Computed values

* 6.25 cat.% La + 6.25 cat.% Sc co-doped tetragonal HfO2 (P42/nmc) with compensating O vacancies on 3.12% of O sites, unstressed, disorder represented by a single Hf28La2Sc2O62 quasirandom cell: HSE06 (remark: not checked against measurements; the tetragonal cell is distorted, and is tetragonal only on average) min(apc, bpc, cpc) 5.098 Å, intermediate pseudo-cubic cell parameter 5.104 Å, maximum pseudocubic lattice parameter 5.175 Å